Calculated properties

Formula	Symmetry	System	Theory	Remark	Result
Ti3Mo4	#139	biaxial ε∥ = +1.6%, (001) plane	WC	-	density of states N(E) averaged over approximately EF ± 0.2 eV 1.123 states/eV per atom
NaRuO3	#167	-	mBEEF	not the ground state	density of states N(E) averaged over approximately EF ± 0.4 eV 0.418 states/eV per atom; DOS spin polarization near EF 41.46 %; highest spin moment of any atom 1.434 Bohr magnetons
ordered Hf0.25Zr0.5Ti0.25N	#69	-	MACE-MPA-0 (machine-learned potential)	-	K0 263 GPa
In2Tl2Al3Sb7	#160	-	DFT-r2SCAN	-	calculated band gap 0.00 eV
LaCoAl4	#63	-	SevenNet-l3i5 (machine-learned potential)	-	arithmetic mean of the Voigt and Reuss shear moduli 34.26 GPa; VRH-averaged elastic modulus E 90.95 GPa; Hill-averaged Poisson ratio 0.328; longitudinal wave speed cL in a polycrystal 5.403 km s⁻¹; transverse sound velocity vt of the polycrystalline aggregate 2.736 km s⁻¹; Debye characteristic temperature from elastic data 345.3 K
ordered Zn0.6Cd0.2Hg0.2Se0.2Te0.8	#6	under uniaxial strain of +1.5% in the [010] direction	SevenNet-l3i5 (machine-learned potential)	-	E_strain 0.874 meV atom⁻¹; uniaxial stress σ (positive in tension) 0.602 GPa
ordered Cs0.5K0.5CaAs	#99	-	LDA+SOC	-	mean atomic volume 32.6 A^3/atom
Mg2Cd5Te7	R3m	-	r²SCANh	-	calculated band gap 2.01 eV
BeAs2	#15	(001) in-plane biaxial strain of +1.6%, no out-of-plane cell relaxation	LAK	-	calculated min. direct gap 0.946 eV
ordered Ga0.2Al0.8Sb0.4As0.6	#119	-	DFT-r2SCAN	-	single-crystal elastic constant C13 48.43 GPa; single-crystal elastic constant C33 100.5 GPa; single-crystal elastic constant C44 50.11 GPa; Hill-averaged Poisson ratio 0.252; calculated Vickers hardness (empirical relation) 6.007 GPa; longitudinal wave speed cL in a polycrystal 5.315 km s⁻¹
CoNiAl2	#51	biaxial ε∥ = +2%, (010) plane	DFT-r2SCAN	-	density of states N(E) averaged over approximately EF ± 0.2 eV 0.496 states/eV per atom; E_strain 7.394 meV atom⁻¹; average in-plane stress (σxx + σyy)/2 (tensile > 0) 5.666 GPa
SrCu2Ga2	#129	-	MACE-MPA-0 (machine-learned potential)	-	arithmetic mean of the Voigt and Reuss shear moduli 11.54 GPa; VRH-averaged elastic modulus E 32.38 GPa; single-crystal elastic constant C11 98.06 GPa; single-crystal elastic constant C12 20.44 GPa; single-crystal elastic constant C13 46.73 GPa; single-crystal elastic constant C33 78.35 GPa
Al6Se5S	#156	at 1.5 GPa	r²SCAN+D4	-	calculated min. direct gap 2.735 eV
Zr3Co2In3	#189	-	revTPSS	-	calculated band gap 0.00 eV
SrGa2P2	#194	-	GW (G0W0 from HSE06)	-	calculated band gap 0.91 eV
Ba3Ge2Si2	Immm	+2.25% biaxial strain in the (001) plane	PET-OMAD-S (machine-learned potential)	-	mean atomic volume 29.3 A^3/atom